Simulation summary

| Compound | Method | Remark | Energy required to break the bond at T = 0 K [eV] |
|---|---|---|---|
| loss of CO from Ir(CO)3(NO) to give Ir(CO)2(NO) in the gas phase | ωB97M-V//ωB97X-D3(BJ) | not checked against measurements | 1.24 |